DFT results

hexagonal Co₃Zn (P6̄m2), (112̄0) slab, 3.8 Å film by r²SCAN -> D(E) averaged from about 0.2 eV below to about 0.2 eV above EF 0.609 states/eV per atom, DOS spin polarization near EF -50.84 %, maximum site-projected spin moment 2.148 Bohr magnetons
rhombohedral La₃P₂ (R3̄m), (112̄0) slab, 8.3 Å film by HSE06 -> D(E) averaged from about 0.2 eV below to about 0.2 eV above EF 0.567 states/eV per atom
beta-Cr₂N, (101̄0) slab, 8.2 Å film by HSE12s (remark: doubtful: the cells may be in different spin or electronic states, so their differences needn't come from the stated change) -> D(E) averaged from about 0.2 eV below to about 0.2 eV above EF 0.370 states/eV per atom
AgPd₂Sc₄, (0001) thin film, about 15 Å thick (on the ordered crystal's own axes) by PBEsol -> D(E) averaged from about 0.2 eV below to about 0.2 eV above EF 0.995 states/eV per atom
tetragonal AuGeLa₂ (P4/mmm), (110) slab, 10.3 Å film by r2SCAN+SOC (remark: doubtful) -> D(E) averaged from about 0.2 eV below to about 0.2 eV above EF 0.610 states/eV per atom
CuPY, (112̄0) thin film, about 8 Å thick (on the ordered crystal's own axes), with Ag for the outermost Cu by r²SCAN -> D(E) averaged from about 0.2 eV below to about 0.2 eV above EF 0.353 states/eV per atom
LaAuGaAl2 (Imm2), (100) surface, 8.6 Å film by r²SCAN -> D(E) averaged from about 0.2 eV below to about 0.2 eV above EF 0.547 states/eV per atom
Nb₃Ru, (010) thin film, about 9 Å thick ({110} on the underlying cubic axes), with Ta for the outermost Nb by PBEsol -> D(E) averaged from about 0.2 eV below to about 0.2 eV above EF 0.808 states/eV per atom